First-principles data

| compound | symmetry | system | method | remark | result |
|---|---|---|---|---|---|
| α-cristobalite SiO<sub>2</sub> (101) with silanol number α<sub>OH</sub> = 4.9 nm⁻² (single silanols) | - | surface O atom (bonded to Si, and to Sb of the adsorbate; 0.4 Å below the adsorbate-free surface's top heavy atom) beside the adsorbed product of the step O-Sb(OEt)2* + Sb(SiMe3)3 → O-Sb(OEt)(Sb(SiMe3)2)* + SiMe3(OEt) (earlier: Sb(OEt)3 binds at O-H and loses OEt as EtOH), surface concentration Γ = 0.61 nm⁻² | r2SCAN ΔSCF on r2SCAN+rVV10 geometries | its lab check passed, but had no case like this; the product may have lower forms; less sure, as electrons probably drifted into a level that the hole pulls down | O 1s core ionization energy (relative to the vacuum level of the surface with no adsorbate, calibrated using one experimental peak) 536.70 eV; E<sub>B</sub>(O 1s) − E<sub>B</sub>(substrate O 1s) -1.27 eV; final-state component of the O 1s CLS (referenced to the substrate line) -0.95 eV |
| WC | No. 187 | unsupported (0001) film with a thickness of 1.28 nm, made, 9-atomic-layer slab, W termination on both surfaces, ordered F overlayer adsorbed on the upper one at a coverage of 6.8 atoms/nm², 300 K, current ∥ [11-20] | PBEsol + non-self-consistent spin-orbit coupling on rescaled r2SCAN geometries | not checked against measurements | Sharvin conductance per unit width 6.35 G₀/nm; ballistic conductance normalised to cross-sectional area 0.387 ×10¹⁵ S/m²; bulk-normalized ballistic conductance per area 1.29; CRTA conductivity divided by the bulk value at identical τ 1.13; fraction of the adsorbate-free film's ballistic conductance along the same lattice direction 0.902 |
| monoclinic HfO<sub>2</sub> | No. 14 | S<sub>O</sub>–Cu<sub>i</sub> pair, charge -1, on the O site with 3 Hf at 2.04 to 2.14 Å, atom: S with 4 Hf at 2.38 to 2.69 Å, 1 Cu at 2.49 Å and 7 O at 2.57 to 3.00 Å, part of the defect | DFT-r2SCAN | - | ground-state partial charge on sulfur from Bader analysis -1.09 e |
| wurtzite AlN | P63mc | Be on Al's site next to Zn on Al's site, charge -1, spin 1/2, about Cs symmetry, nucleus: Zn with 4 N at 1.96 to 2.24 Å, part of the defect, 2.24 Å from the atom with the most spin | DFT-HSE06 | - | ⁶⁷Zn electric quadrupole coupling e²qQ/h 50.5 MHz; quadrupolar asymmetry parameter η<sub>Q</sub> 0.11; N↑ − N↓ in the atom's Voronoi cell 0.049 electrons; s-orbital spin population in the atom's PAW sphere -0.010 electrons; p-projected spin magnetization within the atom's PAW sphere 0.022 electrons; integrated d spin density inside the atomic PAW sphere 0.034 electrons |
| a-In–Ga–Zn–O with cation ratio In:Ga:Zn = 3:2:1 | - | In atom (bonded to 6 O; 2.60 Å from the defect) at interstitial H (charge +1; as a hydroxyl; nearest metals In at 2.4 Å, In at 2.6 Å, Ga at 3.0 Å, In at 3.1 Å and In at 3.3 Å) | HSE06 on r2SCAN geometries | such values missed their lab check, which had only other elements; a learned potential made the glass | nuclear quadrupole interaction constant C_Q(¹¹⁵In) -180 MHz |
| gas-phase fragmentation of BCl<sub>2</sub>(NiPr<sub>2</sub>)⁺ to neutral BCl<sub>2</sub> and a rearranged NiPr<sub>2</sub>⁺ ion | - | - | ωB97M-V//ωB97X-D3(BJ) | not checked against measurements | energy of dissociation at 0 K 1.34 eV |
| transition state of the gas-phase protolysis MoCp2Cl2 + HI → MoCpCl2I + CpH | - | triplet pathway, step 1 of 2 | ωB97X-D3(BJ) | - | separation of the hydrogen and carbon atoms between which the reaction forms a bond 1.38 Å; H-C Mayer bond order (bond formed by the reaction) 0.41 |
| amorphous In-Ga-Zn oxide (In:Ga:Zn = 1:2:1) | - | O atom (bonded to 2 Ga and 1 Zn; 3.36 Å from the defect) at interstitial H (charge +1; as a hydroxyl; nearest metals Ga at 2.3 Å, Ga at 2.6 Å, In at 2.7 Å, Ga at 2.8 Å and In at 3.0 Å) | LAK on r2SCAN geometries | such values missed their lab check; a learned potential made the glass | C_Q(¹⁷O) 3.88 MHz |